gaseous Fe(OAc)3⁺, triplet, cation of: tris(acetato)iron by B2GP-PLYP-D3(BJ)//ωB97X-D3(BJ) (remark: spin-contaminated) → electronic energy of the septet relative to the triplet 0.51 eV